Calculated properties

crystal & system & method & remark & log₁₀ of the rate of crossing the barrier from the gas, per free site, in s⁻¹, at p = 1 Torr and T = 200 °C & log₁₀ of the rate of crossing the barrier from the gas, per free site, in s⁻¹, at p = 1 Torr and T = 300 °C & log₁₀ of the rate of crossing the barrier from the gas, per free site, in s⁻¹, at p = 1 Torr and T = 400 °C & log₁₀ of the first-order rate constant for reaction from the adsorbed state, in s⁻¹, at 100 °C & log₁₀ of the first-order rate constant for reaction from the adsorbed state, in s⁻¹, at 200 °C & log₁₀ of the first-order rate constant for reaction from the adsorbed state, in s⁻¹, at 300 °C \\
\hline
α-cristobalite SiO2(101) surface with a single-silanol density of 4.9 nm⁻² & reaction O-Mn(EtCp)* + NH3 → O-Mn(NH2)* + EtCpH (co-reactant's ligand exchange; following O-H* + Mn(EtCp)2 → O-Mn(EtCp)* + EtCpH; the grafted Mn is bonded to one O and one OH of the surface), 1.63 nm² supercell & transition-state theory on HSE06-D3(BJ)//r2SCAN+rVV10 & r2SCAN+rVV10 missed its lab check on barriers; a lower path may exist & -2.5 & -1.7 & -1.2 & -4.7 & -1.1 & 1.2 \\